Calculated properties

Crystal & Space group & Method & L* & a* value & CIELAB b* (+ yellow, − blue) & CIELAB chroma C* \\
\hline
Al1 Ca3 Mg2 & No. 65 & r2SCAN meta-GGA & 81 & -1 & 1 & 2 \\